Simulation summary

crystal & space group & case & method & mean of the two principal surface stresses (tension positive) [N/m] \\
\hline
rhombohedral LiScS$_{2}$ (0001) surface & R$\bar{3}$m, No. 166 & a half-occupied layer of Li termination above S & r2SCAN & -0.5 \\
Mn3As & Cmcm & (010) surface, ending in Mn over As & r2SCAN & 0.9 \\
cubic erbium dialuminide (100) surface & Fd$\bar{3}$m, No. 227 & a half-occupied layer of Er termination above 2 Al & r2SCAN & 1.1 \\
trigonal SrMg$_{2}$P$_{2}$ (10$\bar{1}$1) surface & P$\bar{3}$m1, No. 164 & Mg termination above P & r2SCAN & 0.6 \\
hexagonal Hf$_{2}$TlC (10$\bar{1}$0) surface & P6$_{3}$/mmc, No. 194 & Tl (out of Hf$_{2}$Tl) termination above 2 Hf (out of Hf$_{2}$Tl) and 2 C & r2SCAN & 1.7 \\
cubic La$_{4}$Ge$_{3}$ (100) surface & I$\bar{4}$3d, No. 220 & a half-occupied layer of Ge termination above 2 La & r2SCAN & 0.6 \\
Tl3PS4 & Pnma & (001) surface, ending in Tl over S, 2 S (out of PS2), P (out of PS2) and 2 Tl & r²SCAN+rVV10 & 0.3 \\
tetragonal PdPt$_{2}$ (101) surface & I4/mmm, No. 139 & a half-occupied layer of Pd termination above Pt & r2SCAN & 1.7 \\